| Compound | Theory | Remark | Log10 of the desorption rate constant in s⁻¹ (200 °C) | Log10 of the desorption rate constant in s⁻¹ (300 °C) | Log10 of the desorption rate constant in s⁻¹ (400 °C) |
|---|---|---|---|---|---|
| Al(CH₃)₃ on Mo(321) | detailed balance with unit sticking on r2SCAN+rVV10//rev-vdW-DF2 | the same calculation in rev-vdW-DF2 missed its lab check on binding energies; some starts fell apart, so it may be short-lived | -11.7 | -6.5 | -2.9 |